Computed values

| compound | case | method | remark | result |
|---|---|---|---|---|
| fragmentation of adsorbed Mo(OH)Cl4 into MoCl4 and OH adspecies on Si-terminated Mo3Si(110) | - | rev-vdW-DF2 | this method missed its lab check | activation barrier from the adsorbed reactant 0.26 eV |
| dissociation of adsorbed CH2 into adsorbed CH and H on the Al/Ir-terminated IrAl(110) surface | - | r2SCAN+rVV10//rev-vdW-DF2 | the same calculation in rev-vdW-DF2 missed its lab check | activation barrier from the adsorbed reactant 0.63 eV |
| cleavage of oxygen from surface-bound MoOCl3, with MoCl3 and O both staying adsorbed, on tetragonal MoSi2(112) terminated by silicon | - | rev-vdW-DF2 | this method missed its lab check; the saddle has no imaginary mode on a rigid slab; it probably has a faster way to split | activation barrier from the adsorbed reactant 0.50 eV; energy of the transition state relative to the gas-phase reactant -2.64 eV |
| decomposition of surface-bound CH3CHOH to surface-bound CH3CHO and hydrogen adatom on Mo(110) | - | RPBE//rev-vdW-DF2 | - | activation barrier from the adsorbed reactant 0.67 eV |
| reaction dmbd* → CH3C(CH2)C(CH2)CH2* + H* on Ru(10-15) | dmbd: 2,3-dimethylbutadiene | rev-vdW-DF2 | this method missed its lab check | activation barrier from the adsorbed reactant 0.55 eV; energy of the transition state relative to the gas-phase reactant -2.62 eV |
| dissociation step *Ti(CH3)(NH3)Cl3 → *Ti(CH3)Cl3 + *NH3 on the (100) facet of TiN terminated by both N and Ti | - | r2SCAN+rVV10//rev-vdW-DF2 | the same calculation in rev-vdW-DF2 missed its lab check; only an estimate, as no saddle converged | activation barrier from the adsorbed reactant 0.83 eV |
| reaction chain-C6* → CCCCC* + C* on Ni/Si-terminated NiSi(111) | chain-C6: a chain of bare carbon atoms | RPBE//rev-vdW-DF2 | the surface itself rearranges | activation barrier from the adsorbed reactant 1.48 eV |
| reaction Mo(N(CH3)2)3(NH)* → Mo(N(CH3)2)3* + NH* on Mo/N-terminated β-Mo2N(001) | - | optB88-vdW//rev-vdW-DF2 | the same calculation in rev-vdW-DF2 missed its lab check | activation barrier from the adsorbed reactant 1.08 eV |